Simulation summary

ordered Hf₀.₂₅Zr₀.₅Ti₀.₂₅N in C2, no. 5 by HSEsol → electronic DOS in a window of about ±0.4 eV centered on the Fermi energy 0.294 states/eV per atom
ZrSeTe in P3m1, -1.2% biaxial strain in the (0001) plane by rev-vdW-DF2 → calculated electronic band gap 0.00 eV
Ni₂MgO₅ in Cmcm, no. 63, ferromagnetic (110) sheets with alternating magnetization by r2SCAN → ρ 3.613 g/cm³, mean nearest-neighbour (NN) spacing 1.771 Å
W₇Ta₂ in P-3m1, no. 164 by MS2 → electronic DOS in a window of about ±0.2 eV centered on the Fermi energy 0.339 states/eV per atom
CaPt2GaPb in P4/nmm, -2.4% biaxial strain in the (001) plane, other dimensions held by r2SCAN (remark: doubtful) → total energy per atom referenced to zero strain 15.31 meV per atom
Sn₂NiPd₉ in P4/mmm, no. 123 by PET-OMat-S (machine-learned potential) → elastic stiffness coefficient c44 66.83 GPa, νH 0.362, longitudinal sound speed in the polycrystalline material 4.389 km/s, transverse wave speed cT in a polycrystalline solid 2.040 km/s, Debye temperature from elastic wave velocities 272.9 K
Sr2Mg2ZnHg3Si4 in P1 by BEEF-vdW (remark: doubtful: it includes the strain energy of another functional's geometry) → total energy with respect to the Cm configuration with 39% unlike-atom pairs -1.292 meV per atom
NiCu₂Ba₂O₂Se₂ in I4/mmm, no. 139 by PBEsol → lowest optical-branch frequency at the BZ center (negative for an imaginary mode) 63.69 cm^-1
Mg2GaAl3O8 in R3m by PBEsol (remark: doubtful) → hole conductivity effective mass (directional harmonic mean) 1.867 m₀
BaEuCu2Se2F2 in P4mm, +1% biaxial strain in the (001) plane by r2SCAN → maximum site-projected spin moment 6.567 μB
Hf4CoGa3 in Pmm2 by PBEsol → calculated electronic band gap 0.00 eV
bcc Fe in Im-3m, no. 229, under uniaxial strain of -1.6% in the [111] direction by MVS → electronic DOS in a window of about ±0.2 eV centered on the Fermi energy 0.618 states/eV per atom, mean Fermi velocity ⟨vF⟩ 5.043 10⁵ m/s, spin polarization near the Fermi level -62.89 %, maximum site-projected spin moment 2.665 μB; vs experiment: unstrained Fe (α, Im-3m): ordered moment 2.175 μB (for Fe, 300 K, spin moment)
ZnRhCa₂O₆ in C2/m, no. 12, at 2.5 GPa by PBEsol → electronic DOS in a window of about ±0.2 eV centered on the Fermi energy 0.431 states/eV per atom, spin polarization near the Fermi level -11.03 %, maximum site-projected spin moment 1.187 μB
NbAu2 in P6/mmm, +3% biaxial strain in the (0001) plane, other dimensions held by HSE06 (remark: doubtful) → mean Fermi velocity ⟨vF⟩ 8.011 10⁵ m/s
C₁₃H₆F₄O₄Te in P2₁2₁2₁, no. 19 by LDA (remark: doubtful: it includes the strain energy of another functional's geometry) → formation enthalpy -0.49 eV atom⁻¹
ZrIrGa5 in P4/mmm, +1% biaxial strain in the (001) plane by PBEsol (remark: doubtful) → total energy per atom referenced to zero strain 1.897 meV per atom